Ca4SnGeTe6 (C2/m) was studied in DFT (PBEsol), where its formation energy per atom equals -1.1 eV per atom.

IrRhPt4Al8 (P2/m) was studied in r2SCAN+SOC, where its formation energy per atom equals -1.1 eV per atom.